We ran r2SCAN+D3(BJ) on a free-standing 2D crystal of WSSe [P-3m1] (3-layer-thick film) (remark: doubtful) and found that its electron affinity is 4.24 eV.